Crystal & Symmetry & System & Theory & Remark & Shortest Rh-Al distance (among the unstrained crystal's neighbours, at the highest stress) [Å] & Longest Rh-Al distance (among the unstrained crystal's neighbours, at the highest stress) [Å] & Shortest Rh-Rh distance (among the unstrained crystal's neighbours, at the highest stress) [Å] & Longest Rh-Rh distance (among the unstrained crystal's neighbours, at the highest stress) [Å] & Shortest Al-Al distance (among the unstrained crystal's neighbours, at the highest stress) [Å] & Longest Al-Al distance (among the unstrained crystal's neighbours, at the highest stress) [Å] \\
\hline
AlRh & No. 221 & in tension along [111], other stresses relaxed & r²SCAN & past the first instability in r2SCAN & 2.53 & 3.16 & 3.12 & 3.12 & 3.12 & 3.12 \\